Calculated properties

## InGaV<sub>2</sub>O<sub>8</sub> (C2/m, monoclinic)
DFT-r2SCAN results
mean In–neighbor distance (6 nearest neighbors): 2.170 angstrom
mean Ga–neighbor distance (6 nearest neighbors): 1.981 angstrom